PBEsol+D3 gives Cs$_8$Ag$_3$AuBi$_4$ in No. 12 an atomic volume of 39.5 A^3/atom.